{"formula": "HgSnSe", "sg": "P4/nmm, no. 129", "xc": "DFT (PBEsol)", "cell volume per atom [A^3/atom]": 26.0}
{"formula": "C6H2B2Cl2Se4", "sg": "P-1", "case": "-2% biaxial strain in the (001) plane", "xc": "rVV10", "remark": "doubtful", "orientationally averaged effective hole mass (harmonic average) [mₑ]": 2.356}
{"formula": "Ga2Al5Sb7", "sg": "R3m", "xc": "HSE06 hybrid DFT", "calculated energy gap [eV]": 1.29}
{"formula": "CoMnVS4", "sg": "Cm", "case": "spins parallel", "xc": "HSE06 hybrid DFT", "maximum site-projected spin moment [μB]": 3.186}